Crystal & System & Functional & Remark & Result \\
\hline
homogeneous gas-phase protolytic reaction between SiH$_{2}$I$_{2}$ and N$_{2}$H$_{4}$ producing SiH$_{2}$INHNH$_{2}$ and HI & - & transition-state theory with Eckart tunneling on CCSD(T)//ωB97X-D3(BJ) & the same calculation in ωB97M-V missed its lab check on rates; its basis overbinds saddles with such heavy atoms, so the barrier is probably too low & log₁₀ of the rate coefficient in cm³ molecule⁻¹ s⁻¹ at 100 °C in the high-pressure limit -15.9; log₁₀ of the rate coefficient in cm³ molecule⁻¹ s⁻¹ at 200 °C in the high-pressure limit -15.6; log₁₀ of the rate coefficient in cm³ molecule⁻¹ s⁻¹ at 300 °C in the high-pressure limit -15.4; log₁₀ of the rate coefficient in cm³ molecule⁻¹ s⁻¹ at 400 °C in the high-pressure limit -15.2 \\
gas-phase reaction Hf(CH3O)(MeCp)2(CH3) + C6H5OH → Hf(OC6H5)(MeCp)2(CH3) + CH3OH & second reactant: a molecular model of a phenolic hydroxyl; surface modeled: an oxidised carbon mask, or a resist & transition-state theory with Eckart tunneling on PBE0-D3(BJ)//ωB97X-D3(BJ) & not checked against measurements; overstated, as the saddle lies below the reactants & log₁₀ of the rate coefficient in cm³ molecule⁻¹ s⁻¹ at 100 °C in the high-pressure limit -16.1; log₁₀ of the rate coefficient in cm³ molecule⁻¹ s⁻¹ at 200 °C in the high-pressure limit -16.3; log₁₀ of the rate coefficient in cm³ molecule⁻¹ s⁻¹ at 300 °C in the high-pressure limit -16.4; log₁₀ of the rate coefficient in cm³ molecule⁻¹ s⁻¹ at 400 °C in the high-pressure limit -16.5 \\
the gas-phase ligand exchange WCl6 + Zn(C2H5)2 → W(C2H5)Cl5 + Zn(C2H5)Cl & - & transition-state theory with Eckart tunneling on r²SCAN-D4//ωB97X-D3(BJ) (ωB97X-V for some structures) & not checked against measurements & log₁₀ of the rate coefficient in cm³ molecule⁻¹ s⁻¹ at 100 °C in the high-pressure limit -22.6; log₁₀ of the rate coefficient in cm³ molecule⁻¹ s⁻¹ at 200 °C in the high-pressure limit -21.0; log₁₀ of the rate coefficient in cm³ molecule⁻¹ s⁻¹ at 300 °C in the high-pressure limit -19.9; log₁₀ of the rate coefficient in cm³ molecule⁻¹ s⁻¹ at 400 °C in the high-pressure limit -19.1 \\
gas-phase protolysis Si(CH3)3(N(CH3)2) + N2H4 → Si(CH3)2(N(CH3)2)(NHNH2) + CH4 & - & transition-state theory with Eckart tunneling on PW6B95-D3(BJ)//ωB97X-D3(BJ) & the same calculation in ωB97M-V missed its lab check on rates & log₁₀ of the rate coefficient in cm³ molecule⁻¹ s⁻¹ at 100 °C in the high-pressure limit -42.1; log₁₀ of the rate coefficient in cm³ molecule⁻¹ s⁻¹ at 200 °C in the high-pressure limit -36.5; log₁₀ of the rate coefficient in cm³ molecule⁻¹ s⁻¹ at 300 °C in the high-pressure limit -32.7; log₁₀ of the rate coefficient in cm³ molecule⁻¹ s⁻¹ at 400 °C in the high-pressure limit -30.0 \\
gas-phase oxidative addition RhCp + NH3 → RhH(NH2)Cp & - & transition-state theory with Eckart tunneling on PBE0-D3(BJ)//ωB97X-D3(BJ) & the same calculation in ωB97M-V missed its lab check on rates; needs a change of spin, so may be far slower; may be far slower at low pressure & log₁₀ k$_{∞}$ at 100 °C (triplet PES, k$_{∞}$ in cm³ molec⁻¹ s⁻¹) -13.7; log₁₀ k$_{∞}$ at 200 °C (triplet PES, k$_{∞}$ in cm³ molec⁻¹ s⁻¹) -13.4; log₁₀ k$_{∞}$ at 300 °C (triplet PES, k$_{∞}$ in cm³ molec⁻¹ s⁻¹) -13.2; log₁₀ k$_{∞}$ at 400 °C (triplet PES, k$_{∞}$ in cm³ molec⁻¹ s⁻¹) -13.0 \\
gas-phase formation of ZnH(CH$_{3}$) and CH$_{3}$SiH$_{2}$SiH$_{3}$ from Zn(CH$_{3}$)$_{2}$ and Si$_{2}$H$_{6}$ via ligand exchange & - & transition-state theory with Eckart tunneling on PW6B95-D3(BJ)//ωB97X-D3(BJ) & not checked against measurements & log₁₀ of the rate coefficient in cm³ molecule⁻¹ s⁻¹ at 100 °C in the high-pressure limit -32.8; log₁₀ of the rate coefficient in cm³ molecule⁻¹ s⁻¹ at 200 °C in the high-pressure limit -28.8; log₁₀ of the rate coefficient in cm³ molecule⁻¹ s⁻¹ at 300 °C in the high-pressure limit -26.2; log₁₀ of the rate coefficient in cm³ molecule⁻¹ s⁻¹ at 400 °C in the high-pressure limit -24.3 \\
gas-phase reaction HN(CH3)2 + Si(OCH3)(OSiH3)3 → Si(OH)(OSiH3)3 + N(CH3)3 & second reactant: a molecular model of a methoxy group; surface modeled: silica & transition-state theory with Eckart tunneling on PBE0-D3(BJ)//ωB97X-D3(BJ) & not checked against measurements & log₁₀ of the rate coefficient in cm³ molecule⁻¹ s⁻¹ at 100 °C in the high-pressure limit -50.3; log₁₀ of the rate coefficient in cm³ molecule⁻¹ s⁻¹ at 200 °C in the high-pressure limit -42.9; log₁₀ of the rate coefficient in cm³ molecule⁻¹ s⁻¹ at 300 °C in the high-pressure limit -38.0; log₁₀ of the rate coefficient in cm³ molecule⁻¹ s⁻¹ at 400 °C in the high-pressure limit -34.6 \\
the gas-phase silylation AlH(CH3)2 + SiHCl3 → AlH(SiCl3)(CH3) + CH4 & - & transition-state theory with Eckart tunneling on PBE0-D3(BJ)//ωB97X-D3(BJ) & not checked against measurements & log₁₀ of the rate coefficient in cm³ molecule⁻¹ s⁻¹ at 100 °C in the high-pressure limit -27.4; log₁₀ of the rate coefficient in cm³ molecule⁻¹ s⁻¹ at 200 °C in the high-pressure limit -24.8; log₁₀ of the rate coefficient in cm³ molecule⁻¹ s⁻¹ at 300 °C in the high-pressure limit -23.0; log₁₀ of the rate coefficient in cm³ molecule⁻¹ s⁻¹ at 400 °C in the high-pressure limit -21.7 \\